Simulation summary

Within HSE06, Rb substituting for Cs in Cs2AuH5 (I4mm) (1 in 8) is found to have a calculated HOMO-LUMO gap of 2.284 eV.
Within HSE06, a neutral Si-site vacancy (next to 3 Co and 6 V) in hexagonal VCoSi (#189) (27-atom simulation cell, with respect to the elemental phases) (remark: doubtful: it includes the strain energy of another functional's geometry) is found to have a defect formation energy of 4.36 eV.
orthorhombic Sc$_{2}$Co$_{2}$Si(100) surface (#71) (3.8-Å-thick slab) was studied in GGA-PBEsol, where its calculated electronic band gap equals 0.00 eV.
Within r²SCAN+rVV10, a neutral Co-on-Sn antisite in CoPt9Sn2 (P4/mmm) (24-atom cell) (remark: not the ground state) is found to have a near-Fermi-level density of states (DOS, window half-width ≈ 0.4 eV) of 0.658 states/eV per atom, a spin polarization P close to the Fermi level of -9.83 % and a maximum spin magnetic moment on a single atom of 2.461 Bohr magnetons.
SiGe3C4 (Amm2) was studied in HSE12 (remark: doubtful: it includes the strain energy of another functional's geometry), where its mixing energy relative to SiC and GeC in the P42/mnm structure equals 9.751 meV per atom.
cubic Mg$_{4}$Pt$_{4}$ZnIn$_{3}$ (#215) was studied in vdW-DF-cx (remark: doubtful: it includes the strain energy of another functional's geometry), where its formation enthalpy equals -0.47 eV/atom.
Within HSE06, AlCo7Si8 (P1) (far pair) is found to have a calculated HOMO-LUMO gap of 0.000 eV.
Within HSEsol, La incorporated on the Sr sublattice in trigonal SrAgCu$_{2}$Sb$_{2}$ (#164) (1 out of 4) is found to have a near-Fermi-level density of states (DOS, window half-width ≈ 0.4 eV) of 0.307 states/eV per atom.
Within SevenNet-0 (machine-learned potential), a neutral In-on-Ga antisite in monoclinic In$_{2}$Ga$_{2}$SnO$_{8}$ (#12) (39-atom simulation cell, with respect to the elemental phases) (remark: doubtful: it relaxed to a cell whose proportions differ from the given one's by over 8%) is found to have a defect formation energy of 0.66 eV.
orthorhombic Y$_{2}$Pt(001) surface (#62) (17.4-Å-thick slab) was studied in r²SCAN, where its E$_{surf}$ equals 1.03 J/m².
Within HSE03, orthorhombic NiAu$_{6}$Cu$_{5}$(001) surface (#71) (17.9-Å-thick slab) (remark: doubtful: it includes the strain energy of another functional's geometry) is found to have an E$_{surf}$ of 1.12 J/m².
Within vdW-DF-cx, a neutral P-site vacancy (4-fold site) in tetragonal Y$_{2}$Ir$_{4}$CuP$_{3}$ (#115) (40 atoms per supercell) is found to have a near-Fermi-level density of states (DOS, window half-width ≈ 0.4 eV) of 0.386 states/eV per atom.
NbMo6 (R-3) was studied in r²SCAN, where its near-Fermi-level density of states (DOS, window half-width ≈ 0.2 eV) equals 0.498 states/eV per atom.
Within HSEsol, tetragonal FeRh$_{4}$ (#139) (remark: not the ground state) is found to have a net spin moment of 0.87 Bohr magnetons per atom.
Within HSE06, CaPdPtGe2 (I-4m2) is found to have a near-Fermi-level density of states (DOS, window half-width ≈ 0.4 eV) of 0.401 states/eV per atom.
A neutral Te-on-Cd antisite (next to 2 Se and 2 Te) in Cd3Zn2Se4Te (Imm2) (30-atom cell) was studied in LDA (remark: doubtful: the moment doesn't fit the electron count, so bands are partly filled on this k-mesh), where its net spin magnetisation per cell equals 0.554 Bohr magnetons and its maximum spin magnetic moment on a single atom equals 0.147 Bohr magnetons.
A neutral Na vacancy in NaLiBe2P2 (P-3m1) (54-atom cell) was studied in r²SCAN, where its mean outward relaxation of the nearest neighbours around the defect equals -0.003 angstrom and its maximum host-atom displacement equals 0.071 angstrom.
Within r²SCAN, Cu incorporated on the Pd sublattice (next to 4 Ca and 8 Pd) in tetragonal CaTaPd$_{6}$ (#123) (1 out of 24) (remark: doubtful) is found to have a near-Fermi-level density of states (DOS, window half-width ≈ 0.4 eV) of 0.190 states/eV per atom.
Bi incorporated on the Si sublattice in hexagonal La$_{3}$CuSiS$_{7}$ (#173) (1 out of 4) was studied in optB86b-vdW (remark: doubtful: it includes the strain energy of another functional's geometry), where its substitution energy E$_{sub}$ equals 3.18 eV.
Within r²SCAN+SOC, a neutral Nb vacancy in ScNbB3 (Cmcm) (50-atom cell) is found to have a near-Fermi-level density of states (DOS, window half-width ≈ 0.4 eV) of 0.291 states/eV per atom.
Within r²SCAN, Sn incorporated on the Ge sublattice in tetragonal Y$_{2}$CdGe$_{2}$ (#127) (1 out of 12) is found to have a near-Fermi-level density of states (DOS, window half-width ≈ 0.4 eV) of 0.278 states/eV per atom.
Al incorporated on the Ge sublattice in tetragonal ordered Ge$_{0.2}$Si$_{0.8}$ (#141) (1 out of 10) was studied in SevenNet-l3i5 (machine-learned potential), where its substitution energy E$_{sub}$ equals 0.19 eV.
Ag substituting for Sr in SrSiO3 (Pm-3m) (1 in 8) was studied in HSE06, where its calculated largest gap near E$_{F}$ equals 4.513 eV and its calculated HOMO-LUMO gap equals 0.000 eV.
Within HSE06, triclinic In$_{2}$Al$_{2}$AsSb$_{3}$ (#1) is found to have a unit cell dimension a of 4.399 angstrom, a lattice parameter b of 7.639 angstrom and a lattice parameter c of 7.651 angstrom.
Within r²SCAN, tetragonal Sr$_{2}$NiO$_{3}$Cl(100) surface (#129) (5.7-Å-thick slab) is found to have a net spin moment of 0.19 Bohr magnetons per atom.
Within r²SCAN+D3(BJ)-ATM, a neutral Pt-on-Ru antisite (next to 6 Pt and 6 Ru) in orthorhombic Ru$_{5}$Pt$_{3}$ (#35) (32 atoms per supercell) is found to have a near-Fermi-level density of states (DOS, window half-width ≈ 0.4 eV) of 1.195 states/eV per atom.
A sheet of TaW2SnS8 (Cm) (2 layers) was studied in HSE06+D3(BJ), where its near-Fermi-level density of states (DOS, window half-width ≈ 0.2 eV) equals 0.194 states/eV per atom.
Cl substituting for O (site 4 of 4) in SrTiP2O8 (C2/c) (3.12% Cl) was studied in AM05, where its calculated largest gap near E$_{F}$ equals 2.685 eV and its calculated HOMO-LUMO gap equals 0.000 eV. As measured, undoped SrTiP2O8 (phase not stated) has an optical gap of 3.6 eV (UV absorption edge, UV-Vis absorption).
trigonal WMoCrC$_{3}$(11$\bar{2}$0) surface (#156) (7.1-Å-thick slab) was studied in HSEsol, where its near-Fermi-level density of states (DOS, window half-width ≈ 0.2 eV) equals 0.306 states/eV per atom.
A sheet of monoclinic ordered In$_{0.875}$Ga$_{0.125}$Se (#8) (2 monolayers) was studied in r²SCAN+D3(BJ)-ATM, where its energy of cleavage equals 0.23 J/m².
Within r²SCAN, Cu incorporated on the Zn sublattice (site 2 of 2) in tetragonal Zn$_{2}$SnGeP$_{4}$ (#82) (dopant: Cu, 10%) is found to have a calculated largest gap near E$_{F}$ of 1.220 eV and a calculated HOMO-LUMO gap of 0.000 eV.
Hg3Zn4Te7 (Cm) was studied in r²SCAN, where its unit cell dimension a equals 19.50 angstrom, its lattice parameter b equals 4.450 angstrom, its lattice parameter c equals 10.91 angstrom and its β (conventional cell) equals 112.1 deg.